DFT results

A Ga atom (bonded to 4 O; 3.81 Å from the defect) at interstitial H (charge +1; as a hydroxyl; nearest metals Ga at 2.5 Å, Ga at 2.6 Å, In at 2.8 Å, Ga at 2.8 Å and In at 2.9 Å) in amorphous oxide of In and Ga in the atomic ratio 1:5 was studied in DFT (r2SCAN) (remark: not checked against measurements; a learned potential made the glass; without the cell's charged background, about 0.2 eV higher per unit of positive charge; with the core hole its sign may differ), where its initial-state chemical shift of the Ga 1s binding energy from its mean in the defect-free film equals -0.15 eV and its initial-state chemical shift of the Ga 1s XPS binding energy from the same atom's defect-free value equals -0.01 eV.